Computed values

| crystal | space group | case | functional | remark | IP [eV] | measured |
|---|---|---|---|---|---|---|
| (010) monoclinic ordered In₀.₂₅Ga₀.₇₅P surface | No. 8 | 3.9 Å thick layer | PBE+D3(BJ) | - | 5.50 | - |
| (100) orthorhombic TiSiO₄ surface | No. 65 | 12.6 Å thick layer | r²SCAN | - | 7.98 | - |
| (100) monoclinic Te₈Se surface | No. 5 | 14.8 Å thick layer | PBE | - | 4.68 | - |
| (010) monoclinic Al₃NPSb surface | No. 8 | 5.4 Å thick layer | r2SCAN+D3(BJ) | - | 5.18 | - |
| BiSbTe3 | - | sheet | HSE06 | - | 5.55 | - |
| AlAs | - | (10-10) film, about 14 Å thick, with Sb for the outermost As | r2SCAN+rVV10 | - | 4.66 | - |
| (001) orthorhombic BiSeCl surface | No. 62 | 15.6 Å thick layer | PBE | - | 6.05 | - |
| (110) cubic CsO₄Cl surface | No. 216 | 5.7 Å thick layer | PBE+D3(BJ) | doubtful: the cells may differ in a second way, such as a distortion that only some of them made, so their differences needn't come from the stated change | 6.84 | - |
| (001) diamond cubic Si surface | - | H-terminated 4.1 Å slab | PBEsol | - | 5.58 | - |
| (0001) rhombohedral In₂S₃ surface | No. 167 | 6.0 Å thick layer | PBE | - | 5.95 | - |
| strontiofluorite (SrF₂) | - | (111)-oriented surface, 6.8 Å thick layer | rSCAN | - | 8.13 | SrF2 (Fm-3m): ionisation energy = 10.96 eV (printed as work function, Fermi energy plus half the gap) |
| (111) antifluorite PtK₂Br₆ surface | - | 17.3 Å thick layer | HSE06@PBE | - | 7.03 | - |
| KNO3 phase IV | Pnma | (010) surface, 5.3 Å film | HSE06 | - | 7.42 | - |
| (110) cubic Ge surface | No. 206 | H-terminated 7.4 Å slab | LDA | - | 4.17 | - |
| (001) tetragonal ordered K₀.₈Na₀.₂Cl surface | No. 87 | 12.3 Å thick layer | HSE06@PBE | - | 7.29 | - |
| GeSiO4 | C2/m | (100) surface, 13.1 Å film | r²SCAN | - | 6.62 | - |
| Cd2HgCl6 | - | sheet | PBEsol | - | 7.75 | - |
| (112̄0) trigonal Cd₃SSeTe surface | No. 156 | 6.5 Å thick layer | HSE06 | - | 6.07 | - |
| trigonal ordered InSe₀.₅S₀.₅ | No. 164 | two-dimensional (2D) nanosheet, number of layers: 2 | PBE+D3 | - | 5.96 | - |
| ordered Sn₀.₅Ge₀.₅Se₂ | - | two-dimensional (2D) nanosheet | HSE06@PBE | - | 6.26 | - |
| (111) cubic C surface | No. 227 | H-terminated 8.2 Å slab | optB88-vdW | - | 3.77 | - |
| BiSnSbTe₄ | - | two-dimensional (2D) nanosheet | PBEsol | doubtful | 4.56 | - |
| (100) orthorhombic ordered In₀.₅Al₀.₅N surface | No. 31 | 9.9 Å thick layer | HSE06@PBE | - | 6.35 | - |
| Sc₄Sb₄Se₈Te₃S | - | two-dimensional (2D) nanosheet | LDA | doubtful | 4.88 | - |